DFT results

TiVS2Se2 in P-6m2 was studied in hybrid DFT (HSE06), where its total magnetic moment per atom equals 0.17 Bohr magnetons per atom. Mo3VTe8 in Pmm2, #25 was studied in vdW-DF2, where its total magnetic moment per atom equals 0.07 Bohr magnetons per atom. NaPuCO5 in P63/mmc, #194 (+3.6% biaxial strain in the (11-20) plane) was studied in PBEsol+SOC, where its total magnetic moment per atom equals 0.35 Bohr magnetons per atom. W2MoNi in Fm-3m, #225 (on the lattice of Ti2MoNi) was studied in DFT-PBEsol, where its total magnetic moment per atom equals 0.00 Bohr magnetons per atom.